Crystal; Symmetry; Functional; Result
Tl3AgPt4Rb2; P-4m2; r²SCAN; compression modulus 64 GPa
LaLiSi2S6; C2; r²SCAN; magnetic moment per atom 0.0 Bohr magnetons per atom
NiFe4; R-3m; r²SCAN; formation energy from the elements 0.0 eV atom⁻¹
PbAg2BaS3; P2/m; HSE; "calculated min. direct gap 1.83 eV; mass per unit volume 6.20 g/cm^3; signed distance to the hull of all other phases (positive above) 35 meV per atom"